Q: What does r²SCAN with half a core hole give for an O atom (neighbours In at 2.01 Å (which has 5 O), In at 2.06 Å (5 O), In at 2.12 Å (6 O); 2.94 Å from the defect) at an O vacancy (charge +2; the missing O was bonded to 4 In; nearest metals In at 2.5 Å, In at 2.6 Å, In at 2.6 Å, In at 2.8 Å and In at 3.3 Å) in glassy In2O3 (broadening = 1 eV, energy calibrated to expt. ZnO peak) (remark: not checked against measurements; a learned potential made the glass)?
A: The O K-edge absorption cross section at the 1st of 4 peaks is 1.22 Mb, the O K-edge XANES peak height (absolute cross section, 2nd of 4 peaks) is 0.80 Mb, the O K-edge XAS peak height (absolute cross section, 3rd of 4 peaks) is 0.70 Mb and the O K-edge absorption cross section at the 4th of 4 peaks is 0.52 Mb.